Calculated properties

According to HISS, C on Si's site near the interface of nitrided SiO2 on the polar faces of 4H-SiC (0.9 Å into the amorphous SiO2 from interface 2, the C face, (000-1), of 4H-SiC against nitrided SiO2, at a site bonded to 1 C + 3 O) (remark: one site in one model; one charge is only metastable; includes a wider rearrangement of the stack; its depth differs with its charge; the same calculation in HSE06 missed its lab check) has an ε(+1/0) − E$_{VBM}$, 4H-SiC of -0.01 eV, an ε(0/-1) − E$_{VBM}$, 4H-SiC of 4.61 eV and an ε(0/-2) − E$_{VBM}$, 4H-SiC of 3.88 eV.